Computed values

Crystal, Space group, System, Theory, Result
ScHf5C6, C2/m, "Nb(Hf) defect (site 1 of 3), 1/20 substitution", r2SCAN meta-GGA, density of states within about 0.4 eV of the Fermi level 0.195 states/eV per atom
Pd3NiGe4, Pm, "neutral V(Pd) defect (site 3 of 3), supercell of 32 atoms", TASK, density of states within about 0.4 eV of the Fermi level 0.280 states/eV per atom
1T-silicon ditelluride, -, "Al(Si) defect, 6.25% Al-doped", MS0, density of states within about 0.4 eV of the Fermi level 0.403 states/eV per atom
CaAuAl, P31m, -, r2SCAN meta-GGA, density of states within about 0.4 eV of the Fermi level 0.499 states/eV per atom
Nb13Rh3, Amm2, "neutral V(Nb) defect (site 5 of 7), supercell of 32 atoms", HSE06 hybrid DFT, density of states within about 0.4 eV of the Fermi level 0.697 states/eV per atom
CoAgAl5, Cm, -, r2SCAN meta-GGA, density of states within about 0.4 eV of the Fermi level 0.366 states/eV per atom; spin polarisation near the Fermi level -18.36 %; largest spin moment on one atom 0.992 μB
RhPtCu2, P4/mmm, -, HSEsol, density of states within about 0.4 eV of the Fermi level 0.891 states/eV per atom
Ta3W2Mo3, R-3m, -, DFT (PBEsol), density of states within about 0.4 eV of the Fermi level 0.542 states/eV per atom